Computed values

DFT-r2SCAN run on Sr2InSn6 (space group Immm) finished: spectral reflectance R(λ) at 450 nm = 61 %, spectral reflectance R(λ) at 550 nm = 58 %, spectral reflectance R(λ) at 633 nm = 56 %, spectral reflectance R(λ) at 650 nm = 55 %
DFT-r2SCAN run on Ba2CuIn7 (space group P-4m2) finished: spectral reflectance R(λ) at 450 nm = 61 %, spectral reflectance R(λ) at 550 nm = 57 %, spectral reflectance R(λ) at 633 nm = 59 %, spectral reflectance R(λ) at 650 nm = 60 %
DFT-r2SCAN run on Sr3Pd2Ga3 (space group Cmcm, no. 63) finished: spectral reflectance R(λ) at 450 nm = 51 %, spectral reflectance R(λ) at 550 nm = 57 %, spectral reflectance R(λ) at 633 nm = 59 %, spectral reflectance R(λ) at 650 nm = 59 %
r2SCAN+rVV10 run on LaGaBi2 (space group P6/mmm, no. 191) finished: spectral reflectance R(λ) at 450 nm = 48 %, spectral reflectance R(λ) at 550 nm = 52 %, spectral reflectance R(λ) at 633 nm = 55 %, spectral reflectance R(λ) at 650 nm = 55 %